First-principles data

According to r2SCAN, a H(i)-Si(B) pair in h-BN (using measured cell parameters, net charge 0) (remark: such values missed their lab check, which had only other elements) has an initial-state B 1s binding-energy shift from the perfect crystal (mean over 6 atoms 2.8 Å from the defect's centre) of 0.08 eV and an initial-state B 1s binding-energy shift from the perfect crystal (mean over 3 atoms 3.0 Å from the defect's centre) of 0.07 eV. According to r2SCAN, a Ga atom (bonded to 4 O; 3.60 Å from the defect) at an O vacancy holding one H (charge +1; as H on metal; the missing O was bonded to 2 In and 2 Zn; nearest metals Zn at 1.7 Å, Zn at 1.8 Å, In at 2.5 Å, In at 2.7 Å and Zn at 3.6 Å) in amorphous mixed oxide of indium, gallium and zinc in the atomic proportions 3:1:1 (remark: not checked against measurements; a learned potential made the glass; without the cell's charged background, about 0.2 eV higher per unit of positive charge; with the core hole its sign may differ) has an initial-state Ga 1s binding-energy shift (relative to its element's mean in the defect-free film) of 0.20 eV and an initial-state Ga 1s binding-energy shift (relative to the same atom without the defect) of -0.01 eV. According to r2SCAN, an O atom (bonded to 3 In and 1 Ga; 3.03 Å from the defect) at an O vacancy with one H 4.0 Å away (charge -1; as H on metal; the missing O was bonded to 2 In and 1 Ga; the metals nearest to the vacant site are Zn at 1.7 Å, In at 2.0 Å, In at 2.5 Å, Zn at 3.0 Å and Ga at 3.5 Å) in InGaZnO4 quenched into the amorphous state at 270 K ps⁻¹ (remark: not checked against measurements; a learned potential made the glass; it may ionize in a larger cell; metals trap two of the electrons, and in HSE06 such forms are almost never as stable as charge +1; without the cell's charged background, about 0.2 eV higher per unit of positive charge; with the core hole its sign may differ) has an initial-state O 1s binding-energy shift (relative to its element's mean in the defect-free film) of 0.08 eV and an initial-state O 1s binding-energy shift (relative to the same atom without the defect) of -0.29 eV. At the r2SCAN level, a free-standing 0.59 nm diameter [100] nanowire of Nb3Al (Pm-3n) (8 atoms per repeat, as Al2Nb6, 300 K, current along the wire) (remark: not checked against measurements; magnetic here, unlike the bulk, perhaps spuriously; functionals differ widely on its moments; another spin state competes) shows a ballistic conductance (Fermi level shifted by -0.2 eV) of 2.70 G₀, a ballistic conductance (Fermi level shifted by -0.1 eV) of 3.25 G₀, a ballistic conductance (Fermi level shifted by +0.1 eV) of 2.56 G₀ and a ballistic conductance (Fermi level shifted by +0.2 eV) of 4.10 G₀.